r²SCAN+rVV10 run on Ba2SiSe4 (P21/m) finished: average vibrational frequency of the barium atoms = 79 1/cm, average vibrational frequency of the silicon atoms = 373 1/cm, average vibrational frequency of the selenium atoms = 129 1/cm
DFT-r2SCAN run on Mg3SeS2 (Cc) finished: average vibrational frequency of the magnesium atoms = 256 1/cm, average vibrational frequency of the selenium atoms = 138 1/cm, average vibrational frequency of the sulfur atoms = 236 1/cm
DFT-r2SCAN run on shandite Ni3S2Sn2 finished: average vibrational frequency of the nickel atoms = 157 1/cm, average vibrational frequency of the tin atoms = 98 1/cm, average vibrational frequency of the sulfur atoms = 288 1/cm
r²SCAN+rVV10 run on In2NiSe4 (P1) finished: average vibrational frequency of the nickel atoms = 169 1/cm, average vibrational frequency of the indium atoms = 123 1/cm, average vibrational frequency of the selenium atoms = 145 1/cm
r²SCAN+rVV10 run on 4Ha-niobium diselenide finished: average vibrational frequency of the niobium atoms = 197 1/cm, average vibrational frequency of the selenium atoms = 167 1/cm
DFT-r2SCAN run on BrF3FrSb (P-1) finished: average vibrational frequency of the francium atoms = 42 1/cm, average vibrational frequency of the antimony atoms = 145 1/cm, average vibrational frequency of the bromine atoms = 71 1/cm, average vibrational frequency of the fluorine atoms = 263 1/cm
DFT-r2SCAN run on Al16Hf6Pd7 (Fm-3m) finished: average vibrational frequency of the hafnium atoms = 113 1/cm, average vibrational frequency of the palladium atoms = 142 1/cm, average vibrational frequency of the aluminum atoms = 286 1/cm
r²SCAN+U run on AuF6Ni (R-3) finished: average vibrational frequency of the nickel atoms = 232 1/cm, average vibrational frequency of the gold atoms = 170 1/cm, average vibrational frequency of the fluorine atoms = 302 1/cm
DFT-r2SCAN run on phenacite-type germanium nitride finished: average vibrational frequency of the germanium atoms = 289 1/cm, average vibrational frequency of the nitrogen atoms = 616 1/cm
r²SCAN+rVV10 run on ordered ZrSe1.5S0.5 (Pmn21) finished: average vibrational frequency of the zirconium atoms = 150 1/cm, average vibrational frequency of the selenium atoms = 149 1/cm, average vibrational frequency of the sulfur atoms = 246 1/cm
DFT-r2SCAN run on orthorhombic perovskite gadolinium orthogallate finished: average vibrational frequency of the gadolinium atoms = 135 1/cm, average vibrational frequency of the gallium atoms = 239 1/cm, average vibrational frequency of the oxygen atoms = 425 1/cm
r²SCAN+U run on BaNiO5Y2 (Immm) finished: average vibrational frequency of the barium atoms = 94 1/cm, average vibrational frequency of the yttrium atoms = 196 1/cm, average vibrational frequency of the nickel atoms = 231 1/cm, average vibrational frequency of the oxygen atoms = 371 1/cm
r²SCAN+U run on Mg3VO4 (Cmmm) finished: average vibrational frequency of the magnesium atoms = 343 1/cm, average vibrational frequency of the vanadium atoms = 281 1/cm, average vibrational frequency of the oxygen atoms = 445 1/cm
r²SCAN+rVV10 run on ordered GeTe0.875Se0.125 (R3m) finished: average vibrational frequency of the germanium atoms = 115 1/cm, average vibrational frequency of the tellurium atoms = 97 1/cm, average vibrational frequency of the selenium atoms = 116 1/cm
r²SCAN+rVV10 run on half-Heusler BiCePd finished: average vibrational frequency of the cerium atoms = 115 1/cm, average vibrational frequency of the palladium atoms = 96 1/cm, average vibrational frequency of the bismuth atoms = 88 1/cm
r²SCAN+rVV10 run on Bi2CaSrZn (Cmc21) finished: average vibrational frequency of the strontium atoms = 92 1/cm, average vibrational frequency of the calcium atoms = 168 1/cm, average vibrational frequency of the zinc atoms = 116 1/cm, average vibrational frequency of the bismuth atoms = 76 1/cm
r²SCAN+U+rVV10 run on Mn2PdO6 (C2/m) finished: average vibrational frequency of the manganese atoms = 331 1/cm, average vibrational frequency of the palladium atoms = 271 1/cm, average vibrational frequency of the oxygen atoms = 499 1/cm
r²SCAN+rVV10 run on β-hafnium nitride bromide (R-3m) finished: average vibrational frequency of the hafnium atoms = 157 1/cm, average vibrational frequency of the nitrogen atoms = 568 1/cm, average vibrational frequency of the bromine atoms = 131 1/cm
DFT-r2SCAN run on Ga4Yb (C2/m) finished: average vibrational frequency of the ytterbium atoms = 59 1/cm, average vibrational frequency of the gallium atoms = 144 1/cm
r²SCAN+rVV10 run on AuBaS6 (P-1) finished: average phonon frequency ⟨ω⟩ = 196 1/cm, Debye temperature θD from the average phonon frequency = 377 K, largest phonon band gap = 103 1/cm, zero-point energy (ZPE) = 36.5 meV atom⁻¹, mass-specific isochoric heat capacity at 298 K = 0.343 J g⁻¹ K⁻¹
DFT-r2SCAN run on Cu2O3Sr (Cmmm) finished: average vibrational frequency of the strontium atoms = 140 1/cm, average vibrational frequency of the copper atoms = 220 1/cm, average vibrational frequency of the oxygen atoms = 381 1/cm
r²SCAN+rVV10 run on Cu2HgSSiTe3 (Cm) finished: average vibrational frequency of the copper atoms = 120 1/cm, average vibrational frequency of the mercury atoms = 59 1/cm, average vibrational frequency of the silicon atoms = 324 1/cm, average vibrational frequency of the tellurium atoms = 118 1/cm, average vibrational frequency of the sulfur atoms = 255 1/cm
DFT-r2SCAN run on L12 Ag3Mg finished: average vibrational frequency of the magnesium atoms = 206 1/cm, average vibrational frequency of the silver atoms = 100 1/cm
DFT-r2SCAN run on ordered Ba0.5Sr1.5Si (Pmc21) finished: average vibrational frequency of the barium atoms = 69 1/cm, average vibrational frequency of the strontium atoms = 96 1/cm, average vibrational frequency of the silicon atoms = 182 1/cm